crystal, space group, method, remark, formation energy per atom [eV/atom]
ZrZn2Si, No. 123, DFT-PBEsol, -, -0.4
TiCrRu6, No. 123, revTPSS, doubtful: it includes the strain energy of another functional's geometry, 0.0
rhombohedral ScCuO2, -, RPA@r²SCAN, -, -2.6
BaZnIn3, No. 119, DFT-r2SCAN, -, -0.4
TaTi2C, No. 194, DFT-PBEsol, -, -0.4
WMo2Ni, I4/mmm, RPA@PBEsol, doubtful: it includes the strain energy of another functional's geometry, 0.2
Mg6CdO7, No. 166, DFT-r2SCAN, -, -2.8
Ge4SSeTe2, R3m, DFT-r2SCAN, -, -0.1
YWB4, No. 191, MS1, -, -0.4
WMoCoAl, F-43m, MACE-MPA-0 (machine-learned potential), -, -0.1
TiGeSi, P4/mmm, LAK, -, -0.1
PtCuSb2, No. 164, DFT (LDA), -, -0.2